Computed values

A neutral Pb atom on Si's site in clean Si(001)-2×1, calculated in a cell of four dimers (1.18 nm² cell) was studied in r2SCAN+rVV10, where its average Pb–host bond length in the topmost atomic layer equals 2.77 Å, its average bond distance ⟨r⟩ to the surrounding host atoms for Pb in the second atomic plane equals 2.71 Å, its average length of the Pb–host bonds in the third atomic layer, in the trough between dimer rows equals 2.62 Å, its d̄(Pb–host), third layer, under-row site equals 2.81 Å, its mean bond length of Pb to its host neighbors in the fourth layer, inter-row site equals 2.60 Å and its mean Pb–host bond length at a layer-4 site under a dimer row equals 2.58 Å.